[r2SCAN] BaBr2I2Sr in Pmn21: mean nearest-neighbour (NN) distance of strontium for a coordination number of 9 = 3.435 Å